Calculated properties

N replacing O near the interface of SiO2 on the polar GaN surfaces, a-SiO2/GaN(0001) Ga-face, interface 1, 5.8 Å into the a-SiO2, site bonded to 2 Si by HSE06 (remark: one site in one model; this method missed its lab check) => transition level above valence band of GaN (+1/0) 0.41 eV, transition level below conduction band of GaN (+1/0) 2.80 eV, transition level above valence band of amorphous SiO2 (+1/0) 1.48 eV, transition level below conduction band of amorphous SiO2 (+1/0) 6.00 eV, transition level above valence band of GaN (0/-1) 2.65 eV, transition level below conduction band of GaN (0/-1) 0.56 eV
near-interface O vacancy complexed with 2 H atoms at HfO2/GaN(0001), HfO2/GaN interface #1 (Ga-polar, (0001)), 0.8 Å on the amorphous HfO2 side by r2SCAN (remark: one site in one model; the passivant doesn't stay bonded at the defect; includes a wider rearrangement of the stack; the same calculation in HSE06 missed its lab check) => transition level above valence band of GaN (+4/+2) 0.44 eV
an N vacancy near the interface of Si3N4 on the polar faces of GaN, 1.4 Å into the amorphous Si3N4 from interface 2, the N face, (000-1), of GaN against Si3N4 by HSE06 (remark: one site in one model; this method missed its lab check) => transition level above valence band of GaN (+1/-1) 2.75 eV
(V_N + H) near the interface of GaN(0001) with overlying Al2O3, distance from interface 1 4.1 Å, within GaN, (0001) Ga-face in contact with Al2O3 by HISS (remark: one site in one model; one charge is only metastable; the passivant doesn't stay bonded at the defect; its depth differs with its charge; the same calculation in HSE06 missed its lab check) => transition level above valence band of GaN (+3/+2) -0.65 eV
near-interface N vacancy in Al2SiO5/GaN(0001), distance from interface 1 1.5 Å, within GaN, (0001) Ga-face in contact with Al2SiO5 by HISS (remark: one site in one model; a metastable level in HSE06; the defect moves or rebonds away from this site; includes a wider rearrangement of the stack; the same calculation in HSE06 missed its lab check) => transition level above valence band of GaN (+3/+2) 3.13 eV, transition level above valence band of GaN (+2/+1) 2.59 eV
Ga-vacancy defect near the interface of a pseudomorphically strained Al0.5Ga0.5N epilayer on GaN(0001), 1.0 Å into the GaN from interface 1 (Ga-face (0001) GaN against Al0.5Ga0.5N), site bonded to 4 N by HSE06 (remark: one site in one model; a metastable level; the defect moves or rebonds away from this site; a broken-symmetry spin state; this method missed its lab check) => transition level above valence band of GaN (+2/+1) 0.85 eV, transition level below conduction band of GaN (+2/+1) 2.36 eV, transition level above valence band of Al0.5Ga0.5N (+2/+1) 1.22 eV, transition level below conduction band of Al0.5Ga0.5N (+2/+1) 2.92 eV